DFT results

At the LAK on r²SCAN geometries level, an O atom (bonded to 3 In and 1 Ga; 3.04 Å from the defect) (the lower in coupling of 2 such) at an O vacancy holding one H (charge +1; as H on metal; the missing O was bonded to 2 Ga and 1 Zn; nearest metals Ga at 1.8 Å, Ga at 2.1 Å, Zn at 2.7 Å, In at 3.6 Å and In at 3.9 Å) in amorphous InGaZnO4 of low density (5.24 g/cm³) (remark: such values missed their lab check; a learned potential made the glass) shows a ¹⁷O quadrupole coupling C_Q (eQV_zz/h) of -2.26 MHz.